At the PBEsol level, a Ta monomer at a close-packed step on V(110) (remark: the adatom is metastable, as it's lower once it enters or rearranges the surface) shows a distance to the nearest V atom (at the step's foot) of 2.45 Å, a Bader charge (at the step's foot) of -0.34 e and a magnitude of its Hirshfeld spin moment (at the step's foot) of 0.00 μB.